Calculated properties

CoSnTa2O8 [#63] / r²SCAN+U / shear modulus of elasticity 94 GPa / Young's modulus (Y) 244 GPa
NaSc3S4 [P63mc] / r²SCAN+rVV10 / density 3.17 g cm⁻³ / decomposition energy ΔE_d (compound minus competing phases) 21 meV atom⁻¹ / atomization energy per atom 5.34 eV/atom / DOS at E_F 0.33 per eV per atom
beta-niobium oxynitride / DFT-r2SCAN / density 6.35 g cm⁻³ / decomposition energy ΔE_d (compound minus competing phases) -68 meV atom⁻¹ / atomization energy per atom 6.68 eV/atom
Cs2AgNbTe4 [P-1] / DFT-HSE06 / calculated band gap 1.61 eV
TaPtAl [#63] / DFT-HSE06 / density 14.42 g cm⁻³ / decomposition energy ΔE_d (compound minus competing phases) 82 meV atom⁻¹
RbTlCr2V6O16 [#1] / r²SCAN+U (remark: the magnetic order is undecided) / net spin moment 0.46 μB per atom
NiPd3Si4 [#11] / phonons alone in r²SCAN, at 300 K / electron mean free path λ at 300 K (r2SCAN) 9.0 nm
Y3C2Cl [#164], wavelength: 850, thickness: 600, diameter: 5, bias: 1.2, gap: HSE06, bands: hse06 / HSE06, with r²SCAN's spin-orbit correction / calculated photodiode band gap 0.93 eV
rhombohedral barium titanium oxide / DFT-r2SCAN / density 5.94 g cm⁻³ / decomposition energy ΔE_d (compound minus competing phases) -41 meV atom⁻¹ / atomization energy per atom 6.46 eV/atom; vs observed: BaTiO3 (phase not stated): density = 5.9 g/cm³ (described as isotropic)
Li3Ti4SbO12 [R3] / DFT-r2SCAN / formation enthalpy -2.81 eV/atom
CaLuB3O7 [#35] / DFT-r2SCAN (remark: without LO-TO splitting) / highest optical phonon frequency at Γ 1187 cm⁻¹
Sm6CrO12 [#148], (21-31) slab, spin-paired calculation / DFT-r2SCAN / surface energy γ 0.45 J m-2
SrGa2O4 [Pmmn] / PBE0 / calculated band gap 5.52 eV; vs observed: SrGa2O4 (phase not stated): optical gap = 4.7 eV (optical absorption)
Ta3Nb3V2Ir8Ge8 [Pmm2] / DFT-r2SCAN / density 12.05 g cm⁻³ / decomposition energy ΔE_d (compound minus competing phases) 6 meV atom⁻¹ / atomization energy per atom 6.53 eV/atom
Cu2MgTiO4 [#10] / r²SCAN+U / density 4.81 g cm⁻³ / decomposition energy ΔE_d (compound minus competing phases) 18 meV atom⁻¹
Zn2BeO3 [Imm2] / r²SCAN+rVV10 / formation enthalpy -2.06 eV/atom
Mg4Pd3Cu [#229] / DFT-r2SCAN / shear modulus of elasticity 32 GPa / Young's modulus (Y) 86 GPa
Os2TaGa [Fm-3m] / r²SCAN+rVV10 / shear modulus of elasticity 147 GPa / Young's modulus (Y) 378 GPa
Ba6PdTi2O11 [#71] / r²SCAN+rVV10 / density 6.33 g cm⁻³ / decomposition energy ΔE_d (compound minus competing phases) -13 meV atom⁻¹ / atomization energy per atom 5.98 eV/atom
chalcopyrite silver gallium diselenide [#122] / r²SCAN+rVV10 / net spin moment 0.00 μB per atom
Mg2GeS4 [#62] / DFT-r2SCAN / B_0 58 GPa
Ba2AgP [#225], (321) slab / r²SCAN+rVV10 / ionisation energy 2.67 eV
MgS2 [#205] / DFT-r2SCAN / net spin moment 0.00 μB per atom
MgNi3O7 [#148] / DFT-r2SCAN / density 4.61 g cm⁻³ / decomposition energy ΔE_d (compound minus competing phases) 35 meV atom⁻¹ / atomization energy per atom 4.49 eV/atom
KGaO2 (potassium metagallate) [#61], temperature: 300 / Boltzmann equation in PET-MAD, on a structure that the potential relaxed and DFT didn't / average phonon thermal conductivity at 300 K from Boltzmann transport with an ML potential 1.24 W/(m K) / isotropic average of κ_l at 300 K in the absence of isotopic disorder (MLFF-based Boltzmann transport calculation) 1.24 W/(m K) / MLIP-BTE average phonon linewidth normalized by frequency at 300 K 6.18 % / τ_4ph⁻¹/τ_tot⁻¹ for heat-carrying phonons at T = 300 K (machine-learned potential, Boltzmann equation) 20.4 % / κ-weighted median phonon MFP (MLIP, BTE, 300 K) 4.3 nm
TaVO4 [#77] / r²SCAN+U / formation enthalpy -2.96 eV/atom
V2SiAs [#187] / DFT-PBEsol / mean atomic volume 13.8 Å³/atom
LiTi2N3 [#63] / DFT-r2SCAN / percentage of the positive CTE contribution offset by negative-Grüneisen modes at 300 K (r2SCAN) 1 % / orientationally averaged coefficient of linear thermal expansion α_L at 300 K from fully quasiharmonic r²SCAN calculations 9.4 ppm/°C
CuHg2CdGaTe5 [C2221] / r²SCAN+rVV10 / density 6.80 g cm⁻³ / decomposition energy ΔE_d (compound minus competing phases) 18 meV atom⁻¹ / atomization energy per atom 2.53 eV/atom
Ba2MoO5 [#19] / r²SCAN+U / mean atomic volume 15.4 Å³/atom
CaNiO3 [Cmcm], (131) surface, no spin / DFT-r2SCAN / surface energy γ 1.35 J m-2
ordered Sc0.25Al0.75N [#156] / DFT-r2SCAN / density 3.46 g cm⁻³ / decomposition energy ΔE_d (compound minus competing phases) 128 meV atom⁻¹ / atomization energy per atom 5.88 eV/atom